DFT results

Crystal; Space group; Case; Functional; Ionization energy [eV]
KRbS4Sb2; C2; (100)-oriented surface, 7.6 Å film; HISS; 4.90
As2K2PbSn; P3m1; (11-20)-oriented surface, 6.3 Å film; TM; 3.40
RuSeTe; P21/c; (010)-oriented surface, 12.3 Å film; r²SCAN; 4.89
N2STh2; P-3m1; (11-20)-oriented surface, 12.0 Å film; HISS+SOC; 4.38